Simulation summary

Compound & System & Theory & Remark & Thermochemical threshold energy at 0 K [eV] \\
\hline
the gas-phase dissociative electron attachment e⁻ + HfMeF2 → HfMeF + F⁻ & - & B2GP-PLYP-D3(BJ)//ωB97X-D3(BJ) & not checked against measurements; the spin-orbit correction may lower a closed shell slightly too much & 3.47 \\
gas-phase dissociative ionization e⁻ + GeMe(OMe) → Ge(OMe)⁺ + CH3 + 2 e⁻ & - & ωB97M-V//ωB97X-D3(BJ) & not checked against measurements & 9.21 \\
the gas-phase dissociative electron attachment e⁻ + InMe2Cl → InMe2⁻ + Cl & - & CCSD(T)//ωB97X-D3(BJ) & not checked against measurements & 3.00 \\
gas-phase ion-pair formation e⁻ + GaMe3(OMe2) → GaMe3⁻ + Me2O⁺ + e⁻ & - & ωB97M-V//ωB97X-D3(BJ) & not checked against measurements & 10.46 \\
the gas-phase dissociative electron attachment e⁻ + RhBr(CO)2 → Rh(CO)2 + Br⁻ & - & r²SCAN-D4//ωB97X-D3(BJ) & not checked against measurements & 0.01 \\
gas-phase dissociative ionization e⁻ + SiCpF3 → SiF3 + Cp⁺ + 2 e⁻ & - & ωB97M-V//ωB97X-D3(BJ) & not checked against measurements & 11.86 \\
loss of Cl⁻ from HfCl2Br on gas-phase electron attachment to leave neutral HfClBr & - & PBE0-D3(BJ)//ωB97X-D3(BJ) & not checked against measurements & 1.71 \\
gas-phase ion-pair formation e⁻ + CuCp(N2) → CuCp⁻ + N2⁺ + e⁻ & - & r²SCAN-D4//ωB97X-D3(BJ) & not checked against measurements; a structure keeps a stray imaginary mode & 16.10 \\
gas-phase ion-pair formation e⁻ + GeEt2 → GeEt⁺ + C2H5⁻ + e⁻ & - & ωB97M-V//ωB97X-D3(BJ) & not checked against measurements & 9.53 \\
the gas-phase dissociative electron attachment e⁻ + SbF4 → SbF3⁻ + F & - & B2GP-PLYP-D3(BJ)//ωB97X-D3(BJ) & not checked against measurements & 0.63 \\
the gas-phase dissociative electron attachment e⁻ + RuOCl3 → RuCl3⁻ + O & - & PBE0-D3(BJ)//ωB97X-D3(BJ) & not checked against measurements & 0.42 \\
gas-phase dissociative ionization e⁻ + W(NtBu)(NMe2) → W(NtBu)⁺ + NMe2 + 2 e⁻ & - & r²SCAN-D4//ωB97X-D3(BJ) & not checked against measurements; a ground state's spin is unsure & 9.88 \\
gas-phase ion-pair formation e⁻ + ZrCl3(NMe2) → ZrCl3⁻ + NMe2⁺ + e⁻ & - & PBE0-D3(BJ)//ωB97X-D3(BJ) & not checked against measurements; a ground state's spin is unsure; the ion is taken intact, though it has a lower isomer & 11.16 \\
gas-phase dissociative ionization e⁻ + NEt3 → CH3CH2N(CH2CH2)CH2CH3⁺ (rearranged) + H + 2 e⁻ & parent molecule: triethylamine & ωB97M-V//ωB97X-D3(BJ) & - & 8.66 \\
gas-phase ion-pair formation e⁻ + HfCl4(py) → HfCl4⁻ + pyridine⁺ + e⁻ & py: pyridine & r²SCAN-D4//ωB97X-D3(BJ) & not checked against measurements & 8.67 \\
the gas-phase dissociative electron attachment e⁻ + GeCl4 → GeCl3⁻ + Cl & - & PBE0-D3(BJ)//ωB97X-D3(BJ) & not checked against measurements & -0.03 \\
the gas-phase dissociative electron attachment e⁻ + Mo(iPrCp) → Mo⁻ + iPrCp & - & B2GP-PLYP-D3(BJ)//ωB97X-D3(BJ) & not checked against measurements & 1.87 \\
the gas-phase dissociative ionization e⁻ + GeH2(NH3) → GeH2⁺ (as loosely held pieces) + NH3 + 2 e⁻ & - & PBE0-D3(BJ)//ωB97X-D3(BJ) & not checked against measurements & 9.78 \\
the gas-phase ion-pair formation e⁻ + AlCl(OEt) → Al(OEt)⁺ + Cl⁻ + e⁻ & - & CCSD(T)//ωB97X-D3(BJ) & not checked against measurements & 8.07 \\
gas-phase dissociative ionization e⁻ + Ru(MeCp)(dmpd) → Ru(dmpd) + MeCp⁺ + 2 e⁻ & dmpd: 2,4-dimethylpentadienyl & r²SCAN-D4//ωB97X-D3(BJ) & not checked against measurements; a ground state's spin is unsure & 13.01 \\
the gas-phase dissociative electron attachment e⁻ + ZrCl3(NH2) → ZrCl3⁻ + NH2 & - & PBE0-D3(BJ)//ωB97X-D3(BJ) & not checked against measurements; a ground state's spin is unsure & 2.87 \\
gas-phase dissociative ionization e⁻ + Htfac → tfac + H⁺ + 2 e⁻ & parent molecule: trifluoroacetylacetone (enol), tfac: the neutral radical of the trifluoroacetylacetonato ligand & r²SCAN-D4//ωB97X-D3(BJ) & - & 17.58 \\
gas-phase ion-pair formation e⁻ + Ge(vinyl)4 → Ge(vinyl)3⁺ + C2H3⁻ + e⁻ & - & ωB97M-V//ωB97X-D3(BJ) & not checked against measurements & 9.04 \\
gas-phase DI channel e⁻ + RuF3Cl → 2e⁻ + RuF3⁺ + Cl & - & ωB97M-V//ωB97X-D3(BJ) & not checked against measurements; a ground state's spin is unsure & 12.92 \\
appearance of O⁺ from gaseous IrOCl2 under electron impact (co-products: IrCl2 + 2 e⁻) & - & r²SCAN-D4//ωB97X-D3(BJ) & not checked against measurements & 18.34 \\
electron-impact cracking of Mo(C2H4)(CO) gas to Mo(CO)⁺ + C2H4 + 2e⁻ & - & r²SCAN-D4//ωB97X-D3(BJ) & not checked against measurements; a ground state's spin is unsure & 8.34 \\
F-loss channel forming GaH2⁻ in DEA to gaseous GaH2F & - & ωB97M-V//ωB97X-D3(BJ) & not checked against measurements & 4.47 \\
formation of the Y(NH2)2⁺/NH2⁻ ion pair in electron collisions with free Y(NH2)3 molecules & - & ωB97M-V//ωB97X-D3(BJ) & not checked against measurements & 8.99 \\
gas-phase dissociative ionization e⁻ + GeCl4(NHMe2) → GeCl4 + HNMe2⁺ + 2 e⁻ & - & PBE0-D3(BJ)//ωB97X-D3(BJ) & not checked against measurements & 8.38 \\
gas-phase dissociative electron attachment e⁻ + TiCp(OH) → TiCp + OH⁻ & - & B2GP-PLYP-D3(BJ)//ωB97X-D3(BJ) & not checked against measurements; a ground state's spin is unsure & 3.79 \\
gas-phase EI fragmentation SiF3(OSiH3) + e⁻ → [SiH3O]⁺ (rearrangement ion) + SiF3 + 2e⁻ & - & PBE0-D3(BJ)//ωB97X-D3(BJ) & not checked against measurements & 12.19 \\
the gas-phase dissociative ionization e⁻ + Zn(allyl)2 → Zn(allyl)⁺ + allyl + 2 e⁻ & - & B2GP-PLYP-D3(BJ)//ωB97X-D3(BJ) & not checked against measurements & 9.22 \\